Computed values

| crystal | case | theory | remark | result |
|---|---|---|---|---|
| Ru(0001) with one hcp-bound O atom per four top-layer Ru atoms (2×2 periodicity) | surface Ru atom (bonded to 9 Ru, and to Cl of the adsorbate; 1.2 Å below the adsorbate-free surface's top heavy atom) beside intact adsorbed Si(nPr)Cl3, coverage 0.99 per nm² | PBEsol ΔSCF on r2SCAN+rVV10 geometries | its lab check passed, but had no case like this; at best metastable, as a reacted form is lower | Fermi-referenced Ru 3d5/2 XPS binding energy calibrated to a single measured peak 279.64 eV; Ru 3d5/2 CLS relative to the substrate component -0.35 eV |
| clean RuAl(110) | surface Ru atom (bonded to H, 6 Al and 4 Ru; 0.1 Å above the adsorbate-free surface's top heavy atom; one of 2 alike) beside intact adsorbed GaEt3, coverage 1.00 per nm² | r2SCAN ΔSCF on r2SCAN+rVV10 geometries | its lab check passed, but had no case like this; partly dissociated, with a bond stretched by over 18%; its calibration, in a metal, may not carry over; at best metastable, as a reacted form is lower | Fermi-referenced Ru 3d5/2 XPS binding energy calibrated to a single measured peak 278.56 eV |